Within DFT (PBEsol), monoclinic Pt₂Zr₂TiHfSi₆ in Cm, no. 8 is found to have a mean bond length between the Pt site and its 10 nearest neighbours of 2.807 Å.